Compound	Symmetry	System	Theory	Result	experimental value
Sr3Mg2Ag2Sb4	P-3m1	-	PET-MAD-S 1.6 (machine-learned potential)	softest optical mode frequency at q = 0 (negative if unstable) 40.98 cm^-1	-
Be2HgZn2Se5	R3m, rhombohedral	+0.75% uniaxial strain along [11-20]	r2SCAN	lattice parameter along the a axis 3.918 Å; cell parameter along the c axis 48.92 Å; theoretical density 5.671 g cm⁻³; average distance from each atom to its closest neighbor 2.352 Å; shortest bond length from Hg to its first coordination sphere 2.600 Å; longest Hg bond length in the first coordination shell 2.624 Å	-
15R-ZnS	R3m	+4.5% biaxial strain in the (0001) plane	r2SCAN	hole conductivity effective mass (directional harmonic mean) 0.449 m_e; E(ε) − E(0) 36.49 meV per atom; mean in-plane stress σ_∥ (positive = tensile) 6.284 GPa	unstrained ZnS (phase not stated): hole mass = 0.59 m_e
C6H16I2N2Pd	C2/c	at 3 GPa	M05	computed E_g (direct) 3.510 eV	-